Simulation summary

alpha-Mg₃As₂, no spin by r²SCAN+rVV10 => volumetric mass density 3.16 g cm⁻³, atomisation energy per atom 3.09 eV/atom [measured: Mg3As2 (cubic, Ia-3): density 3.148 g/cm³ (298 K)]
triclinic LiMg₇AlV₆O₁₅ [P1] by r²SCAN+U => volumetric mass density 4.37 g cm⁻³, energy relative to the most stable decomposition products 36 meV atom⁻¹